When one HF molecule in a-GeO2 (at one cell's lowest site, centred 2.43 Å from the nearest atom of the undisturbed glass, closest contact H to O 1.50 Å, at rest) is calculated with r²SCAN+rVV10 (remark: a learned potential made the glass), the net charge of the molecule from Bader analysis is -0.06 e, the separation of the bonded atoms in the molecule is 0.985 angstrom, the largest shift in position of a host atom is 0.36 angstrom and the strain energy of the glass network is 0.20 eV.
We ran DFT-PBEsol on monoclinic HfO2 of space group P21/c doped with Y at a 6.25% cation-site fraction and H at a 3.12% anion-site fraction (stress-free, one quasi-random Hf30Y2O62H2 cell) (remark: not checked against measurements) and found that its mean optical dielectric constant is 4.91.
When dissociation of adsorbed CH3CHCH2 into CH3CHCH* and H* on Al-terminated NiAl(100) is calculated with rev-vdW-DF2 (remark: not checked against measurements), the reaction energy at infinite separation of the adsorbed species is 0.11 eV.
When the band of the C-C stretch of CH3 bonded to C (mixed with the C-C stretch of CH bonded to two C and Ru; the higher in wavenumber of 2 such; one mode per cell) at the reacting site after the step O-H* + Ru(EtCp)(dmpd) → O-Ru(dmpd)* + EtCpH (dmpd = 2,4-dimethylpentadienyl) on hydroxylated α-cristobalite SiO2(101) (single silanols, 4.9 OH/nm²) (1.6 nm² cell) is calculated with DFT-PBEsol (remark: not checked against measurements; the product may have lower forms), the IR intensity per cell with the field normal to the surface is 1.0 km/mol.